First-principles data

Calculations on the (11-20) surface plane of Hg2 Se1 Te1 (P3m1) (8.8 Å thick film) with HSEsol yield an EA of 4.2 eV.
Calculations on a (110) slab of intermetallic PtFe (roughly 8 Å in thickness, outermost Fe sites occupied by Ru) with GGA-PBEsol yield a mean nearest-neighbour distance of 2.588 Å, a vertical height h between the lowest and highest atoms of 5.629 Å and a nearest-neighbor distance between a substituted site and the rest of the film of 2.579 Å.
Calculations on the (100) surface plane of O2 S1 Te1 Zr2 (P21) (5.8 Å thick film) with HSE06@PBE yield a calculated band gap of 2.0 eV.
Calculations on the (010) surface plane of TaNbSb2 (tantalum niobium antimonide) (Imm2) (11.1 Å thick film) with GGA-PBE (remark: doubtful: it includes the strain energy of another functional's geometry) yield a surface energy γ of 1.7 J m-2.
Calculations on a Zr dopant on a Ta site in C1 N2 Nb1 Ta2 (Amm2) (doped with 25% zirconium) with GGA-PBEsol yield an average DOS within approximately ±0.4 eV of the Fermi level of 0.335 states/eV per atom.
With GGA-PBE, we obtain for a (111) slab of Rb2S (rubidium sulfide) (roughly 9 Å in thickness, outermost Rb sites occupied by Na) a mean nearest-neighbour distance of 3.304 Å, a vertical height h between the lowest and highest atoms of 5.872 Å and a nearest-neighbor distance between a substituted site and the rest of the film of 3.272 Å.
With GGA-PBEsol, we obtain for the (010) surface plane of TiNb2N3 (titanium niobium nitride) (Cmcm) (7.6 Å thick film) a surface energy γ of 2.4 J m-2.
With PW91, we obtain for the (100) surface of IrCoSi2 (P21) (13.7 Å film) a vacuum work function of 4.6 eV.